Calculated properties

r²SCAN+U predicts that Rh2O3(II)-type Fe2O3 (No. 60) (gap: HSE06, wavelength: 193, thickness: 500) has a computed Kane energy at the minimum direct band gap of 0.04 eV.

r²SCAN+U gives Cu2FeAlO4 (No. 164) a modulus of rigidity of 63 GPa and an elastic modulus (E) of 169 GPa.